Computed values

CH₂OH* → CH₂* + OH* over the Si-terminated (011) facet of PtSi (b < a < c) by harmonic transition-state theory on rev-vdW-DF2 (remark: this method missed its lab check on barriers) → log10 of the forward rate constant in s⁻¹ at 200 °C 6.2, log10 of the forward rate constant in s⁻¹ at 300 °C 7.3, log10 of the forward rate constant in s⁻¹ at 400 °C 8.0, log10 of the backward rate constant in site⁻¹ s⁻¹ at 300 °C and unit coverages -2.3